Calculated properties

| crystal | case | method | remark | result |
|---|---|---|---|---|
| magnesium at the Σ3 (110) twist boundary in body-centered cubic molybdenum | Γ = 1/0.84 atoms/nm² | RPBE | the same calculation in r2SCAN missed its lab check | segregation energy at the most stable site, relative to a substitutional site in bulk Mo (negative = favorable segregation) 0.05 eV |
| F segregated to the coincidence interface between Mo(110) and N-terminated wurtzite AlN(000$\bar{1}$) | most compressed Mo site, solute density 1/0.84 nm⁻², coincidence cell 6:5, twist 19.5°, ε(AlN) = 1.4%, -0.6% | r²SCAN | not checked against measurements; an idealized interface, with no sites tried inside the AlN; the solute relaxes over 1 Å off that site | E$_{seg}$ relative to a substitutional site in bulk Mo (negative if bound) -3.01 eV |
| Si at the coincidence interface of Mo(110) with Si-terminated 3C-SiC(111) | one solute atom per 0.84 nm², matched at 6:5 surface cells, rotated by 19.5°, SiC strained by 2.3% and 0.2% | RPBE | not checked against measurements; an idealized interface, with no sites tried inside the SiC | segregation energy at the most stable site, relative to a substitutional site in bulk Mo (negative = favorable segregation) -0.45 eV |
| Al at the coincidence-site interface formed by joining Mo(110) to Ru(0001) | 1 solute per 1.05 nm², 15:16 surface unit cell match, twist angle 24.7°, Ru strain 3% and 0.9% | RPBE | not checked against measurements; an idealized interface, with no sites tried inside the Ru | segregation energy at the most stable site, relative to a substitutional site in bulk Mo (negative = favorable segregation) -0.24 eV |
| W at the coincidence-site interface joining Mo(110) to TiN(001) | solute substitution for Mo at a distance of 3.2 Å from the interface plane, one solute per 0.84 nm², 12:10 surface-cell coincidence, 26.2° rotation, strain on TiN -1.9% and -4.1% | r²SCAN | not checked against measurements; an idealized interface, with no sites tried inside the TiN | E$_{seg}$ relative to a substitutional site in bulk Mo (negative if bound) 0.06 eV |
| P at the coincidence interface of Mo(110) with β-Si3N4(0001) | substituting for Mo 1.1 Å from the interface plane, one solute atom per 1.05 nm², matched at 15:2 surface cells, rotated by 19.5°, Si3N4 strained by 3.6% and 1.5% | r²SCAN | not checked against measurements; an idealized interface, with no sites tried inside the Si3N4 | E$_{seg}$ relative to a substitutional site in bulk Mo (negative if bound) -1.11 eV |
| Cl at the coincidence interface of Mo(110) with Ta-terminated WC-type TaN(0001) | substituting on the most open Mo site, one solute atom per 1.05 nm², matched at 15:14 surface cells, rotated by 0.4°, TaN strained by 1.4% and -0.7% | r²SCAN | not checked against measurements; an idealized interface, with no sites tried inside the TaN | E$_{seg}$ relative to a substitutional site in bulk Mo (negative if bound) -0.49 eV |
| niobium at the Mo(110)//bcc Ta(110) coincidence interphase boundary | 1 solute per 0.63 nm², 9:8 surface unit cell match, twist angle 19.5°, Ta strain 1.1% and 1.1% | RPBE | not checked against measurements; an idealized interface, with no sites tried inside the Ta; an atom of the conductor has entered the other material | segregation energy at the most stable site, relative to a substitutional site in bulk Mo (negative = favorable segregation) 0.07 eV |
| Co segregant at the O-terminated Mo(110)/SiO$_2$(0001) coincidence interface (SiO$_2$ as α-quartz) | areal solute density 1/1.19 nm⁻², commensurate 17:6 surface cells, θ = 4.7°, ε(SiO$_2$) = -0.9%, -4.3% | r²SCAN | not checked against measurements; an idealized interface, with no sites tried inside the SiO2; the partner has distorted | segregation energy at the most stable site, relative to a substitutional site in bulk Mo (negative = favorable segregation) -0.88 eV |